First-principles data

| Crystal | System | Functional | Remark | E(+2/0) − Ev, m-HfO2 [eV] |
|---|---|---|---|---|
| Si on Hf's site near the interface of monoclinic HfO2(001) on amorphous SiO2 | 1.3 Å into the monoclinic HfO2 from interface 1, at a site bonded to 7 O | TASK | one site in one model; involves a charge at which the stack's own anions bond to each other; the same calculation in HSE06 missed its lab check | 0.38 |